Computed values

clean W(110) vs. amorphous SiO2 with 4.1 OH/nm², initial uptake of HfCl4 after the inhibitor trichloro(propyl)silane (100 Pa; a full layer wherever it stays), at 10 Pa precursor by transition-state theory on rev-vdW-DF2//r2SCAN+rVV10 (no better than guessing on published processes) (remark: this method missed its lab check on sticking probabilities; first steps on ideal surfaces, not a film's selectivity; one patch of a glass that a learned potential made; the slab has a lower form; this approach missed its lab check on selectivity; uptake on W(110) is rough) -> log10 of the uptake rate on W(110) over that on SiO2 (150 °C) 0.1, log10 of the uptake rate on W(110) over that on SiO2 (250 °C) 0.2